Within r2SCAN, GaIrMnNb (#216) is found to have a nearest neighbours (Mn–Ga) of 2.69 Å, a nearest neighbours (Nb–Ir) of 2.69 Å and a nearest neighbours (Nb–Mn) of 2.69 Å.